DFT results

Within r2SCAN meta-GGA, Li$_2$SiN$_2$ (space group No. 122) is found to have a density of 2.57 g/cm³, an energy above competing phases of 47 meV/atom and a cohesive energy of 4.55 eV/atom.
antiperovskite Mg3AsN (space group Pm-3m) was studied in r2SCAN meta-GGA, where its density equals 3.62 g/cm³, its energy above competing phases equals -35 meV/atom and its cohesive energy equals 3.45 eV/atom.
Cs$_2$Sb$_2$B$_2$O$_7$ (space group No. 164) was studied in r2SCAN+rVV10, where its density equals 5.11 g/cm³, its energy above competing phases equals 35 meV/atom and its cohesive energy equals 5.11 eV/atom.
Ti$_2$Ge$_2$SbTe (space group No. 51) was studied in r2SCAN meta-GGA, where its density equals 7.12 g/cm³, its energy above competing phases equals 23 meV/atom, its cohesive energy equals 4.17 eV/atom and its states at Fermi level equals 0.35 per eV per atom.
AgPO$_3$ (silver metaphosphate) (space group No. 19) was studied in r2SCAN+rVV10, where its density equals 4.47 g/cm³, its energy above competing phases equals 46 meV/atom and its cohesive energy equals 4.74 eV/atom.
Within r2SCAN meta-GGA, Li$_2$BaSiTe$_4$ (space group No. 121) is found to have a density of 4.48 g/cm³, an energy above competing phases of -25 meV/atom and a cohesive energy of 3.42 eV/atom.
BaPbTi$_2$O$_6$ (space group No. 107) was studied in r2SCAN meta-GGA, where its density equals 6.84 g/cm³, its energy above competing phases equals 5 meV/atom and its cohesive energy equals 6.10 eV/atom.
Within r2SCAN meta-GGA, LiTl$_2$ (space group No. 139) is found to have a density of 9.52 g/cm³, an energy above competing phases of 26 meV/atom, a cohesive energy of 2.05 eV/atom and a states at Fermi level of 0.34 per eV per atom.
Within r2SCAN+D4, IrTe6I3 (space group R-3c) is found to have a density of 6.35 g/cm³ and an energy above competing phases of -21 meV/atom.
LiPt$_2$Pb$_3$ (space group No. 160) was studied in r2SCAN meta-GGA, where its density equals 11.99 g/cm³, its energy above competing phases equals -8 meV/atom, its cohesive energy equals 3.92 eV/atom and its states at Fermi level equals 0.44 per eV per atom.
Li$_2$PdSb (space group No. 216) was studied in r2SCAN meta-GGA, where its density equals 6.29 g/cm³, its energy above competing phases equals -18 meV/atom, its cohesive energy equals 3.14 eV/atom and its states at Fermi level equals 0.31 per eV per atom.
Within r2SCAN meta-GGA, Ti$_2$Ge$_2$AsTe (space group No. 99) is found to have a density of 6.85 g/cm³, an energy above competing phases of 87 meV/atom, a cohesive energy of 4.30 eV/atom and a states at Fermi level of 0.34 per eV per atom.
LiSn$_2$S$_4$ (space group No. 12) was studied in r2SCAN meta-GGA, where its density equals 4.04 g/cm³, its energy above competing phases equals 81 meV/atom, its cohesive energy equals 3.50 eV/atom and its states at Fermi level equals 0.34 per eV per atom.
Within r2SCAN+rVV10, Rb$_2$C$_6$H (space group No. 166) is found to have a density of 2.86 g/cm³, an energy above competing phases of 6 meV/atom, a cohesive energy of 5.68 eV/atom and a states at Fermi level of 0.23 per eV per atom.
Within r2SCAN meta-GGA, K$_4$SrSi$_3$O$_9$ (space group No. 40) is found to have a density of 3.01 g/cm³, an energy above competing phases of -14 meV/atom and a cohesive energy of 5.40 eV/atom.
LaPdSb (space group P63mc) was studied in DFT (PBEsol), where its density equals 8.33 g/cm³ and its states at Fermi level equals 0.14 per eV per atom.
Within r2SCAN+U, CsLiMoO4 (space group P3c1) is found to have a density of 3.59 g/cm³.
Within r2SCAN+rVV10, Na$_5$MgSnSb (space group No. 160) is found to have a density of 3.18 g/cm³, an energy above competing phases of 29 meV/atom and a cohesive energy of 2.11 eV/atom.
Within r2SCAN meta-GGA, Sr$_7$Cl$_2$F$_{12}$ (space group No. 174) is found to have a density of 4.48 g/cm³, an energy above competing phases of 9 meV/atom and a cohesive energy of 5.28 eV/atom.
LaRhH$_3$ (space group No. 221) was studied in r2SCAN meta-GGA, where its density equals 7.48 g/cm³, its energy above competing phases equals 5 meV/atom, its cohesive energy equals 3.91 eV/atom and its states at Fermi level equals 0.31 per eV per atom.
GaSiS (space group No. 166) was studied in r2SCAN+D4, where its density equals 3.37 g/cm³ and its energy above competing phases equals 25 meV/atom.
Within r2SCAN+rVV10, Pb$_7$GeS$_8$ (space group No. 198) is found to have a density of 7.19 g/cm³, an energy above competing phases of 30 meV/atom and a cohesive energy of 3.75 eV/atom.
Zn3SbBr3 (space group Pmm2) was studied in r2SCAN+rVV10, where its density equals 4.59 g/cm³, its energy above competing phases equals 46 meV/atom and its cohesive energy equals 2.38 eV/atom.
CuScOSe (space group P4/nmm) was studied in DFT-LDA, where its density equals 6.09 g/cm³.